When triclinic C9H5N (#2) (pressurized to 2 GPa) is calculated with HLE16, the computed direct band gap is 3.031 eV.
When trigonal Al3Ti9CN2 (#164) is calculated with PBEsol, the D(E) averaged from about 0.4 eV below to about 0.4 eV above EF is 0.876 states/eV per atom.
We ran SevenNet-l3i5 (machine-learned potential) on CsKO2 (C2/c) and found that its enthalpy of formation is -1.0 eV per atom.
We ran optB88-vdW on LiVPtHg (F-43m) and found that its bulk elastic modulus is 131 GPa.
We ran r²SCAN on monoclinic W2Al2O7 (#12) (pressurized to 10 GPa) and found that its longest Al–neighbour distance in the first coordination sphere is 1.819 Å and its ΔV/V0 is -7.162 %.
When Sr2RuCuZn6 (C2/m) is calculated with PET-MAD-S 1.6 (machine-learned potential), the bulk elastic modulus is 63 GPa.
When Cd2Al2Se3Te2 (P-3m1) (+3% biaxial strain in the (0001) plane) is calculated with r²SCAN+D3(BJ), the computed band-gap energy is 1.5 eV.
When monoclinic Ag3TeSe4 (#12) is calculated with r²SCAN, the D(E) averaged from about 0.4 eV below to about 0.4 eV above EF is 0.425 states/eV per atom and the energy difference ΔE with respect to the C2/m arrangement having 42% dissimilar-atom pairs is 0.004 meV per atom.
When monoclinic In4S2Se3Te (#6) (pressurized to 1.5 GPa) is calculated with r²SCAN+D3(BJ), the V/N is 25 A^3/atom.
When tetragonal CuOsC5N6O (#107) is calculated with SOGGA11 (remark: doubtful: it includes the strain energy of another functional's geometry), the enthalpy of formation is 0.4 eV per atom.
We ran PET-MAD-S 1.6 (machine-learned potential) on L12 AgPt3 (#221) (+2.25% [111] uniaxial strain) and found that its E_strain is 4.040 meV per atom and its uniaxial stress (+ tensile, − compressive) is 3.628 GPa.
When tetragonal W2TaHfGe2 (#99) is calculated with LAK, the enthalpy of formation is -0.2 eV per atom.
When MoVPt2Se8 (P2) is calculated with MS-B86bl, the D(E) averaged from about 0.4 eV below to about 0.4 eV above EF is 0.299 states/eV per atom, the degree of spin polarisation around EF is -32.48 % and the largest atomic spin magnetic moment is 1.517 μB.
When tetragonal ordered Ba0.25Ca0.75S (#123) is calculated with PBEsol, the bulk elastic modulus is 55 GPa.
When Mg3Cd2ZnTe6 (P3m1) is calculated with HSE06, the computed band-gap energy is 1.9 eV.
When LaCrO4 (C2/c) is calculated with r²SCAN, the net magnetization is 0.2 μ_B/atom.